| crystal | space group | case | theory | remark | surface energy [J/m²] |
|---|---|---|---|---|---|
| orthorhombic Pt$_3$W (100) surface | Pmmn | 9.1 Å film | DFT-r2SCAN | - | 2.1 |
| K2TlBr3 | Immm | (001) surface, 13.9 Å film | DFT-PBEsol | - | 0.2 |
| orthorhombic Fe$_4$NiPt (110) surface | Pmmm | 4.2 Å film | DFT (LDA) | doubtful: it includes the strain energy of another functional's geometry | 2.7 |
| tetragonal Co$_5$MnZn$_2$ (100) surface | I4/mmm | 6.0 Å film | DFT-PBEsol | - | 2.3 |
| tetragonal perovskite Cl$_3$CsSr (100) surface | - | 15.5 Å film | DFT-PBEsol | - | 0.2 |
| tetragonal Al$_5$Fe$_2$Ti (100) surface | I4/mmm | 7.8 Å film | HSE12s | doubtful: it includes the strain energy of another functional's geometry | 1.6 |
| monoclinic As$_3$Mo$_2$ (001) surface | P2$_1$/m | 8.6 Å film | r²SCAN+rVV10 | doubtful: it includes the strain energy of another functional's geometry | 1.6 |
| MnFe3Ni | R3m | (11-20) surface, 6.1 Å film | MEAM (force field) | - | 2.1 |
| NbPtGe | P21/m | (010) surface, 7.8 Å film | DFT-HSE06 | doubtful: it includes the strain energy of another functional's geometry | 2.0 |
| trigonal CGe$_2$Si$_3$ (11-20) surface | P3m1 | 5.5 Å film | rev-vdW-DF2 | doubtful: it includes the strain energy of another functional's geometry | 0.8 |
| rhombohedral ordered Hf$_{1.5}$Zr$_{0.5}$CN (11-20) surface | R3m | 4.8 Å film | PET-OMAD-S (machine-learned potential) | - | 3.5 |
| Sc2BiSe | R3m | (11-20) surface, 5.8 Å film | DFT-r2SCAN | - | 0.8 |
| monoclinic Nb$_4$Ti (100) surface | C2/m | 20.2 Å film | r²SCAN+rVV10 | doubtful: it includes the strain energy of another functional's geometry | 2.7 |
| monoclinic NbO$_4$V (001) surface | C2/m | 6.2 Å film | DFT-r2SCAN | - | 0.8 |
| orthorhombic AgCu$_5$ (110) surface | Amm2 | 5.5 Å film | PET-OMAD-S (machine-learned potential) | - | 1.7 |
| cubic InNiSb (110) surface | F-43m | 10.9 Å film | SevenNet-l3i5 (machine-learned potential) | - | 0.6 |
| CoPdSi | P4/nmm | (100) surface, 10.5 Å film | BEEF-vdW | doubtful: it includes the strain energy of another functional's geometry | 2.0 |
| rhombohedral La$_5$NS$_4$ (11-20) surface | R-3m | 7.9 Å film | DFT-PBEsol | - | 1.1 |
| Co3Ni | Pm-3m | (111) surface, 6.0 Å film | CHGNet 0.3.0 (machine-learned potential) | - | 1.5 |
| RhPt3 | Pm-3m | (111) surface, 4.5 Å film | DFT (LDA) | doubtful: it includes the strain energy of another functional's geometry | 2.3 |
| La3Pd2NiSn3 | P-62m | (10-10) surface, 19.7 Å film | HSE12s | doubtful: it includes the strain energy of another functional's geometry | 1.1 |
| monoclinic S$_5$Sc$_6$ (110) surface | C2/m | 10.3 Å film | DFT (LDA) | doubtful: it includes the strain energy of another functional's geometry | 1.4 |
| monoclinic Ag$_3$CaGa$_3$ (010) surface | P2$_1$/m | 6.5 Å film | HSE12s | doubtful: it includes the strain energy of another functional's geometry | 0.8 |
| hexagonal Ge$_6$HfV$_6$ (10-11) surface | P6/mmm | 7.8 Å film | DFT-PBEsol | - | 2.1 |